Simulation summary

## GaCu2Zr (Fm-3m, no. 225)
DFT (PBEsol) results
resistivity at 300 K: 22 μΩ cm

## In2Ag3Au (Pm, no. 6)
DFT (PBEsol) results
resistivity at 300 K: 10 μΩ cm

## SnTaTi2 (P4/mmm, no. 123)
DFT (PBEsol) results
resistivity at 300 K: 29 μΩ cm

## W3V5 (Cmmm, no. 65)
DFT (r2SCAN) results
resistivity at 300 K: 16 μΩ cm

## TiNi2B2 (I4/mmm)
DFT (r2SCAN) results
resistivity at 300 K: 15 μΩ cm

## Cu3Ni2Ba (P6/mmm, no. 191)
DFT (r2SCAN) results
resistivity at 300 K: 18 μΩ cm

## SnNiAuIn (P3m1, no. 156)
DFT (r2SCAN) results
resistivity at 300 K: 9 μΩ cm

## Pt3Nb (P63/mmc, no. 194)
DFT (r2SCAN) results
resistivity at 300 K: 41 μΩ cm

## Zr3Y (P4/mmm, no. 123)
DFT (r2SCAN) results
resistivity at 300 K: 64 μΩ cm

## CuPd3Ca2 (R-3m, no. 166), using the Ca2Pd3Ag cell parameters
DFT (PBEsol) results
resistivity at 300 K: 12 μΩ cm

## Al2ZnMo (I4/mmm, no. 139)
DFT (PBEsol) results
remark: doubtful
resistivity at 300 K: 15 μΩ cm

## fcc gold, -0.75% uniaxial deformation along [111]
DFT (r2SCAN) results
remark: doubtful: the cell may not be fully relaxed
resistivity at 300 K: 3 μΩ cm
measured: unstrained Au (fcc, Fm-3m): resistivity = 2.3 μΩ cm (293 K)

## tantalum heminitride (Ta2N) (P-31m, no. 162)
DFT (PBEsol) results
resistivity at 300 K: 27 μΩ cm
measured: Ta2N (hexagonal, P63/mmc): resistivity = 263 μΩ cm

## ZnNi4Zr (F-43m, no. 216)
DFT (PBEsol) results
resistivity at 300 K: 35 μΩ cm

## La2PTe (R-3m, no. 166)
DFT (PBEsol) results
resistivity at 300 K: 26 μΩ cm

## AgAu2Mg3 (P4/mmm, no. 123), using the Mg3Ir2Ag cell parameters
DFT (PBEsol) results
resistivity at 300 K: 4 μΩ cm